First-principles data

Crystal & Symmetry & Functional & Root-mean-square Fermi velocity [10⁵ m/s] \\
\hline
Y$_3$NiPt & R3 & r2SCAN & 1.41 \\